Calculated properties

Calculations on KGaPbS4 (space group I-4) with SevenNet-l3i5 (machine-learned potential) (remark: without LO-TO splitting) yield a maximum zone-center phonon frequency (no LO-TO splitting) of 338 cm⁻¹.

With MACE-MPA-0 (machine-learned potential), we obtain for lithium copper bismuth sulfide (Li2CuBiS4) (space group I-42m, tetragonal) (remark: without LO-TO splitting) a maximum zone-center phonon frequency (no LO-TO splitting) of 371 cm⁻¹.

With SevenNet-l3i5 (machine-learned potential), we obtain for GeRhF6 (space group R-3, rhombohedral) (remark: without LO-TO splitting) a maximum zone-center phonon frequency (no LO-TO splitting) of 534 cm⁻¹.

Calculations on CdMgSeTe (space group R3m, rhombohedral) with PET-MAD-S 1.6 (machine-learned potential) (remark: without LO-TO splitting) yield a maximum zone-center phonon frequency (no LO-TO splitting) of 259 cm⁻¹.

Calculations on copper sulfide (Cu5S) (space group C2/m, monoclinic) with HSE06 (remark: doubtful: it relaxed to a cell whose proportions differ from the given one's by over 8%; without LO-TO splitting) yield a maximum zone-center phonon frequency (no LO-TO splitting) of 222 cm⁻¹.

Calculations on CdZn5Se2Te4 (space group P3m1) with PET-MAD-S 1.6 (machine-learned potential) (remark: without LO-TO splitting) yield a maximum zone-center phonon frequency (no LO-TO splitting) of 226 cm⁻¹.

With SevenNet-l3i5 (machine-learned potential), we obtain for hafnium palladium phosphide (Hf2PdP) (space group Cmcm, orthorhombic) (remark: without LO-TO splitting) a maximum zone-center phonon frequency (no LO-TO splitting) of 393 cm⁻¹.

With MACE-MPA-0 (machine-learned potential), we obtain for Hf2TaVCr8 (space group P-4m2) (remark: without LO-TO splitting) a maximum zone-center phonon frequency (no LO-TO splitting) of 289 cm⁻¹.

Calculations on Pd6Au5In intermetallic (space group P2/m, monoclinic) with PBEsol (remark: without LO-TO splitting) yield a maximum zone-center phonon frequency (no LO-TO splitting) of 195 cm⁻¹.

With PET-MAD-S 1.6 (machine-learned potential), we obtain for AlScCs2F4Cl4 (space group I4/mmm, tetragonal) (remark: without LO-TO splitting) a maximum zone-center phonon frequency (no LO-TO splitting) of 551 cm⁻¹.

Calculations on hafnium tin platinum selenide (HfSnPtSe6) (space group R3, rhombohedral) with PET-OMat-S+D3(BJ) (machine-learned potential) (remark: doubtful: it relaxed to a cell whose proportions differ from the given one's by over 8%; without LO-TO splitting) yield a maximum zone-center phonon frequency (no LO-TO splitting) of 224 cm⁻¹.

With SevenNet-l3i5 (machine-learned potential), we obtain for gallium aluminum antimonide (Ga2Al5Sb7) (space group R3m, rhombohedral) (remark: without LO-TO splitting) a maximum zone-center phonon frequency (no LO-TO splitting) of 278 cm⁻¹.

Calculations on Ga2AlAs2Bi (space group P3m1, trigonal) with PBEsol (remark: without LO-TO splitting) yield a maximum zone-center phonon frequency (no LO-TO splitting) of 348 cm⁻¹.

With PBEsol, we obtain for BaMgAl3 intermetallic (space group I-4m2, tetragonal) (remark: without LO-TO splitting) a maximum zone-center phonon frequency (no LO-TO splitting) of 319 cm⁻¹.

Calculations on thorium iron silicide (ThFe2Si2) (space group I4/mmm, tetragonal) (-2.4% [100] uniaxial strain) with r2SCAN (remark: without LO-TO splitting) yield a maximum zone-center phonon frequency (no LO-TO splitting) of 437 cm⁻¹.

Calculations on VRuCoGa intermetallic (space group P4mm, tetragonal) with PET-OMat-S (machine-learned potential) (remark: without LO-TO splitting) yield a maximum zone-center phonon frequency (no LO-TO splitting) of 294 cm⁻¹.

Calculations on C8H6N2S6 (space group P21/c) with rVV10 (remark: without LO-TO splitting) yield a maximum zone-center phonon frequency (no LO-TO splitting) of 3076 cm⁻¹.

Calculations on LiC2N3 (space group Cmcm) with PET-MAD-S 1.6+D3(BJ) (machine-learned potential) (remark: without LO-TO splitting) yield a maximum zone-center phonon frequency (no LO-TO splitting) of 2375 cm⁻¹.

With MACE-MPA-0 (machine-learned potential), we obtain for Pb3SiO5 (space group I4/mcm) (remark: without LO-TO splitting) a maximum zone-center phonon frequency (no LO-TO splitting) of 813 cm⁻¹.

With PET-MAD-S 1.6 (machine-learned potential), we obtain for HfZr4In (space group Cmmm) (remark: without LO-TO splitting) a maximum zone-center phonon frequency (no LO-TO splitting) of 176 cm⁻¹.

With MACE-MPA-0 (machine-learned potential), we obtain for PdPtMnTe6 (space group P312) (remark: without LO-TO splitting) a maximum zone-center phonon frequency (no LO-TO splitting) of 192 cm⁻¹.

With PET-OMat-S (machine-learned potential), we obtain for Co4Ga3Pb (space group P4/mmm) (remark: without LO-TO splitting) a maximum zone-center phonon frequency (no LO-TO splitting) of 236 cm⁻¹.

Calculations on Ga2B2N3Sb (space group R3m, rhombohedral) with PET-OMAD-S (machine-learned potential) (remark: without LO-TO splitting) yield a maximum zone-center phonon frequency (no LO-TO splitting) of 1088 cm⁻¹.

With HISS, we obtain for Zr6CBi (space group R-3, rhombohedral) (remark: without LO-TO splitting) a maximum zone-center phonon frequency (no LO-TO splitting) of 622 cm⁻¹.